First-principles data

At the SevenNet-l3i5 (machine-learned potential) level, a neutral Al vacancy (site 2 of 10) in CoAl5 (P3m1) (48-atom cell, Co-rich) shows a defect formation energy of 1.72 eV.
At the GGA-PBEsol level, a neutral O vacancy in Sr5Cu2O8 (I4/mmm) (45-atom cell, from the pure elements) (remark: doubtful) shows a defect formation energy of 2.44 eV.
According to r²SCAN+D3(BJ), a neutral Pd-on-Mg antisite in MgPtPdAg (Pmmm) (32-atom cell, from the pure elements) has a defect formation energy of 1.88 eV.
According to r²SCAN+D3(BJ)-ATM, a neutral Se vacancy in InSeS (P2_1/c) (24-atom cell, from the pure elements) has a defect formation energy of 1.09 eV.
At the SevenNet-0 (machine-learned potential) level, a neutral O vacancy (next to 4 Sc) in Sc3AuO6 (P-1) (30-atom cell, from the pure elements) shows a defect formation energy of 1.77 eV.
According to HSE, a neutral Zn vacancy in Ti2Pt2NiCuZn2 (P-4m2) (32-atom cell, from the pure elements) (remark: doubtful: it includes the strain energy of another functional's geometry) has a defect formation energy of 2.03 eV.
According to LDA, a neutral P vacancy in LiSrP (P6_3/mmc) (24-atom cell, from the pure elements) (remark: doubtful) has a defect formation energy of 4.40 eV.
According to r²SCAN, a neutral As-on-Al antisite (site 4 of 4) in Al8PAs7 (R3) (64-atom cell, from the pure elements) has a defect formation energy of 1.83 eV.
According to PET-OMat-S (machine-learned potential), a neutral Pd vacancy (site 2 of 5) in VCrPd14 (P4/mmm) (32-atom cell, from the pure elements) has a defect formation energy of 1.15 eV.
According to GGA-PBEsol, neutral interstitial O in CdGa4O7 (C2/c) (24-atom cell, from the pure elements) has a defect formation energy of 1.62 eV.
According to GGA-PBEsol, a neutral Na vacancy in Na2BaSiSe4 (I-42m) (32-atom cell, from the pure elements) has a defect formation energy of 2.61 eV.
According to GGA-PBEsol, a neutral At vacancy in AgAt (F-43m) (32-atom cell, At-rich) (remark: doubtful) has a defect formation energy of 1.42 eV.